Compound  Symmetry  System  Theory  Remark  Formation energy [eV]
La2Cl5At  No. 6  V_Cl× center (site 5 of 5), 32-atom simulation cell, with respect to the elemental phases  HSE  doubtful: this method may have relaxed the cell to another structure than the given one  4.0